| Formula | System | Method | Remark | Result |
|---|---|---|---|---|
| 2H-MoS2 (space group P63/mmc) with As replacing 1% of the S atoms (3.7×10²⁰ cm⁻³) | non-SOC calculation, bulk layered phase, ordered array of charge-neutral dopants, undoped lattice constants from r2SCAN+rVV10 | TASK on r2SCAN+rVV10 geometries | the same calculation in HSE06 missed its lab check | optical effective mass of the holes 0.772 m_e; unscreened plasma energy 0.812 eV |
| amorphous SiO2 terminated by -OSi(CH₃)₃ at 2.1 nm⁻² and -OH at 2.1 nm⁻² | etch step (*O)3Si(OH) + HF(g) → (*O)3SiF + H2O(g) (HF replacing OH), reaction site: Si, initial bonds to O: 1.60, 1.61, 1.62 and 1.65 Å, bond broken: 1.62 Å, cell area: 1.45 nm² | rev-vdW-DF2//r2SCAN+rVV10 | not checked against measurements; one patch of a glass that a learned potential made; one site of one small amorphous model | adsorption energy before reaction (negative if bound) -0.48 eV; reaction energy (from the separated reactants to the separated products) -0.10 eV; reaction energy (from the separated reactants to the adsorbed products, before desorption) -0.64 eV; desorption energy of the gaseous product 0.54 eV |
| Pca2_1 Hf0.5Zr0.5O2 (001) slab in vacuum (6 cation layers) | polar axis c, Hf and Zr in alternate planes, 1×2 cell, with 2 × (OH⁻ added on the positive face and H⁺ added on the negative face), doped with 1 Ti for Hf per 53 Å² cell, dopants in the outermost cation layer at the polarization's negative face | r2SCAN+rVV10 | not checked against measurements | mean effective coordination number of Ti 4.3; mean bond length of Ti 1.884 Å; mean Bader charge of Ti 2.23 e; mean change in the bond vectors far from the dopants 0.01 Å |
| GaN | K_Ga defect, spin magnetic moments of 1 and 2 μB in charge states +1 and 0, respectively | DD-r2SCAN | the spin is unsure; may be a broken-symmetry spin state; from an extrapolated curve; such barriers missed their lab check, and real ones can be far lower | classical capture barrier from the configuration-coordinate curves (hole capture at charge 0) 0.07 eV |